{"formula": "a-HfO2 carrying 6.7 OH nm⁻², 3.3 nm⁻² of which were then replaced by F", "case": "recoil ejection of HfF2 from the surface, outward-normal kick to the whole HfF2 group incl. shared ligands, 4 Hf-O and 1 F-Hf bonds to the surface, Hf 1.91 Å below the highest atom, 1.19 nm² cell, 0 K, one trajectory, 13.9 eV recoil, departing fragment = kicked atoms plus ligands that stayed on them, minus any that broke away", "xc": "r2SCAN molecular dynamics", "remark": "may be off, as the trajectory didn't conserve energy well; a learned potential made the glass", "Δz of the departing fragment at 14.8 fs [Å]": 0.51, "Δz of the departing fragment at 31.3 fs [Å]": 1.02, "Δz of the departing fragment at 50.8 fs [Å]": 1.52, "Δz of the departing fragment at 74.8 fs [Å]": 2.01, "Δz of the departing fragment at 110.8 fs [Å]": 2.51, "Δz of the departing fragment at 175.3 fs [Å]": 3.00}